| Formula | Space group | System | experimental value | Method | Remark | Result |
|---|---|---|---|---|---|---|
| MgPb2ZnSe4 | P-42m | - | - | PET-OMat-S (machine-learned potential) | without LO-TO splitting | top zone-centre optical mode 236 cm-1 |
| Heusler Co2MnGa | Fm-3m | +1.5% uniaxial strain along [111] | unstrained Co2MnGa (L21, Fm-3m): ordered moment = 3 μB (for Mn) | r2SCAN | - | average DOS within approximately ±0.2 eV of the Fermi level 0.704 states/eV per atom; ⟨vF⟩ 2.267 10⁵ m/s; spin polarization near the Fermi level 10.37 %; highest spin moment of any atom 3.029 μ_B; E(ε) − E(0) 2.941 meV per atom; longitudinal stress in uniaxial tension (+) or compression (−) 5.113 GPa |
| MoWSi2C4 | P3m1 | - | - | r2SCAN | - | atomic volume 11 Å³/atom |
| 2H-niobium disulfide | - | under biaxial strain of -1.2% in the (0001) plane | - | GFN1-xTB (tight binding) | doubtful: it relaxed to a cell whose proportions differ from the given one's by over 8% | average DOS within approximately ±0.2 eV of the Fermi level 1.329 states/eV per atom; E(ε) − E(0) 1.525 meV per atom; average in-plane stress (tensile positive) -1.883 GPa |
| TaZnAl2 | I4/mmm | - | - | PBEsol | - | θD from elastic constants 443.9 K |
| In2GaAsBi2 | Cm | - | - | PBEsol | - | lowest zone-centre optic mode frequency (negative when imaginary) 26.45 cm-1 |
| Cu2VTeS3 | Cm | under biaxial strain of +0.75% in the (001) plane | - | r2SCAN+D3(BJ) | without LO-TO splitting | top zone-centre optical mode 472 cm-1 |
| TiNbGe | Pmmn | - | - | r2SCAN | - | average DOS within approximately ±0.2 eV of the Fermi level 0.581 states/eV per atom |
| KSbS2 | C2/c | uniaxially strained by -1.5% along [010] | - | r2SCAN | - | E(ε) − E(0) 0.272 meV per atom; longitudinal stress in uniaxial tension (+) or compression (−) -0.201 GPa |
| Sr2ZnCdO2Se2 | Cm | - | - | HSE06 | - | calculated Eg (direct) 2.760 eV; mh* (harmonic average over directions) 0.468 m0 |
| Sc3Cu3SiGe2 | P-62m | - | - | PET-OMat-S (machine-learned potential) | - | formation energy -0.7 eV per atom |
| KSbTe2 | R-3m | - | - | HSE06 | - | atomic volume 36 Å³/atom |